DFT results

DFT (PBEsol) predicts that rutile TiO2 with 2 Al_Ti and 1 V_O per 8-f.u. cell (lowest arrangement found, (110) film strained 50% of the way to the lattice of MoO2, space group Cm, the ideal rutile cell's axes a ≤ b, single domain at 0 K and fixed strain) (remark: the same calculation in r2SCAN+rVV10 missed its lab check; the cell is polar, so this may be a frozen ferroelectric's response; r2SCAN+rVV10 missed a lab check of how strain shifts anatase's soft mode; undoped rutile TiO2 comes out much too soft) has an out-of-plane induced polarization at 1 MV/cm (softer sense) of 3.35 μC/cm² and a stored energy density at an out-of-plane field of 1 MV/cm in the softer direction of 1.77 J/cm³.
DFT (r2SCAN) predicts that a Ga atom (with a share of the trapped electrons; neighbours O at 1.92, 1.93 and 2.01 Å; nearest metal Zn at 2.44 Å; 1.61 Å from the defect) at an O vacancy (charge 0; the missing O was bonded to 1 Ga and 3 Zn; nearest metals Zn at 1.4 Å, Ga at 1.6 Å, Zn at 2.0 Å, Zn at 2.0 Å and Ga at 3.1 Å) in amorphous In-Ga-Zn-O (In:Ga:Zn = 1:3:2) (remark: not checked against measurements; a learned potential made the glass; with the core hole its sign may differ) has an initial-state Ga 1s core-level binding energy shift relative to the Ga average in the defect-free film of 0.37 eV and a ΔEB(Ga 1s, initial state) with respect to the same site in the defect-free cell of 0.15 eV.
hybrid DFT (HSE06) predicts that a vacancy of Ga next to a vacancy of P in zinc-blende GaP in F-43m (charge +2, spin 1, about Cs symmetry, nucleus: P with 4 Ga at 2.36 to 2.37 Å, 7.63 Å from the atom with the most spin, mean of 2 alike) (remark: the isotropic part lacks core polarization) has an isotropic ³¹P hyperfine coupling constant of 14.0 MHz and a ³¹P dipolar HFC A_dip (A∥ = A_iso + 2A_dip) of 6.53 MHz.
binary-encounter-Bethe (BEB) theory on Hartree-Fock orbitals with an ωB97M-V threshold predicts that gaseous TaCl2Br (name: bromodichlorotantalum) (remark: not checked against measurements; Hartree-Fock's electronic state may differ from DFT's; a ground state's spin is unsure) has an electron-impact total ionization cross section (TICS) at 8 eV of 0.0265 Å², an electron-impact total ionization cross section (TICS) at 10 eV of 0.252 Å², an electron-impact total ionization cross section (TICS) at 12 eV of 0.623 Å², an electron-impact total ionization cross section (TICS) at 15 eV of 2.30 Å², an electron-impact total ionization cross section (TICS) at 20 eV of 6.03 Å² and an electron-impact total ionization cross section (TICS) at 30 eV of 10.5 Å².
ωB97M-V/SMD//B3LYP-D4 gives the first transition state in the aqueous oxidation of the Si-H bond of SiH2(GeH3)-H (a cluster model of SiGe) by HO2⁻ (3 further explicit waters, etchant at 1 mol/L, multistep oxidation; at this point: Si-O forms) a Wiberg index of the scissile Si–H bond to the leaving group of 0.95, an IAO-derived charge of the silicon center of 0.47 e, a leaving-hydrogen IAO charge of -0.15 e and a WBI of the forming Si–O bond of 0.12.
rev-vdW-DF2 gives Mo(CH3)I3(ads) → MoI3(ads) + CH3(ads) on Mo(110) (remark: this method missed its lab check; DFT didn't follow the whole path; the saddle is mainly another motion than the bond's breaking; further bonds break past the saddle) a transition-state energy relative to the adsorbed reactant of 0.56 eV.
DFT (r2SCAN) predicts that LiNbO3 in R3c (LiNbO3-type structure, in tension along [10-1-1], other stresses relaxed) (remark: this method missed its lab check) has an ideal tensile strength (ITS, first local maximum in true stress) of 7.79 GPa and an ideal strength to Young's modulus ratio of 0.049.
B3LYP-D4/C-PCM predicts that the fourth transition state in the aqueous cleavage of the Si-N bond of Si(OSiH3)2(NH2)-NHSiH3 (a cluster model of silicon oxynitride) by HF with H3O⁺ (3 further explicit waters, etchant at 1 mol/L, its parts already together, associative path; at this point: Si-N breaks) has a distance between the central Si and the leaving N of 3.213 Å and a magnitude of the imaginary wavenumber of 63 1/cm.